We ran DFT (r2SCAN) on intermetallic Sc2Pd2Ga3 (C2/m) and found that its stiffness coefficient c44 is 76.2 GPa, its stiffness coefficient c55 is 53.5 GPa, its stiffness coefficient c66 is 35.9 GPa, its stiffness coefficient c15 is 4.2 GPa, its stiffness coefficient c25 is -6.0 GPa and its stiffness coefficient c35 is 18.6 GPa. When Hf6ON2 (P-31m) is calculated with DFT (r2SCAN), the average volume of hafnium atoms by Bader partitioning is 17.4 Å³, the average volume of oxygen atoms by Bader partitioning is 10.3 Å³ and the average volume of nitrogen atoms by Bader partitioning is 11.5 Å³. When C3H4N6O (P21/c) is calculated with r²SCAN+rVV10, the compression modulus is 16 GPa. We ran DFT (r2SCAN) on CaCu5-type ThFe5 and found that its ε1 at 633 nm is -0.86 and its ε″(633 nm) is 26. We ran r²SCAN+rVV10 on the sodium lead neptunium selenide Na2Pb3NpSe6 (C2/m) and found that its density of states effective mass for electrons is 9.1 mₑ, its conduction-band effective DOS at room temperature is 6.9e+20 cm⁻³, its CB1–CB2 separation within the CBM spin channel is 0.00 eV, its effective hole mass is 0.92 mₑ, its mh* (DOS) is 1.0 mₑ and its valence band effective density of states Nv at room temperature is 2.5e+19 cm⁻³. When Zr2N2Se (Immm) is calculated with DFT (r2SCAN), the magnitude of CQ(N) is 0.256 MHz, the frequency of the uppermost N NQR line is 0.225 MHz, the Vzz at the Se nucleus is -6.97 ×10²¹ V/m² and the EFG asymmetry parameter η at the Se site is 0.51. We ran r²SCAN+rVV10 on the rubidium potassium copper arsenide Rb2K3CuAs2 (P63/mmc) and found that its calculated lowest direct bandgap is 0.62 eV. We ran r²SCAN shifted to the HSE06 gap on GaPO4 (R-3) and found that its threshold energy for direct absorption of 1 per micrometer is 7.49 eV, its calculated absorption onset relative to the band gap is 0.72 eV, its threshold energy for direct absorption of 10 per micrometer is 8.38 eV, its direct contribution to the absorption coefficient at 589 nm is 0.00 per μm and its maximum theoretical PV efficiency for a 0.5-micrometer-thick absorber (direct absorption only) is 0.0 %. We ran DFT (r2SCAN) on intermetallic YMo2Al4 (I4/mmm) and found that its Vzz at the Al nucleus is -2.94 ×10²¹ V/m², its EFG asymmetry parameter η at the Al site is 0.28, its magnitude of CQ(Al) is 10.4 MHz and its frequency of the uppermost Al NQR line is 3.08 MHz. When RbNiAsCl6 (P312) is calculated with r²SCAN+U+rVV10, the shortest Ni–Cl distance is 2.41 Å, the shortest As–Cl distance is 2.50 Å and the shortest Rb–Cl distance is 3.23 Å. When the cesium barium vanadium fluoride CsBaVF6 (Imma) is calculated with r²SCAN+U, the energy above the convex hull is 22 meV atom⁻¹ and the density is 4.22 g/cm³. We ran DFT (r2SCAN) on MgAg2Ga8 (C2/m) and found that its L* is 87, its CIELAB red-green coordinate a* is 1, its CIELAB b* is -2 and its CIELAB chroma is 2.